First-principles data

compound	symmetry	case	theory	density of states within about 0.4 eV of the Fermi level [states/eV per atom]
tetragonal Y5InSe4	I4/m	neutral Vac_Y defect (next to 1 In and 5 Se), 30 atoms/cell	r2SCAN	0.295
Y6C3Se2	C2/m	neutral C vacancy (site 2 of 2), 33-atom cell	LDA	0.474
In5Ga2Te5Se2	P1	neutral Se vacancy (next to 6 In), 42-atom cell	PBEsol	0.381
orthorhombic Zr3SnN	Cmcm	Al_Sn defect, 1 of 6 replaced	HSE06	0.374
hexagonal Pt2B	P6_3/mmc	Te_B defect, 1 of 8 replaced	HSE06	0.303
rhombohedral Pt3Au	R-3m	-	EV93	1.165
Sr3Al2SnO9	P-3m1	-	HSE06	0.428
C15 TiCo2	-	Hf_Ti defect, 1 of 8 replaced	HSE06	0.893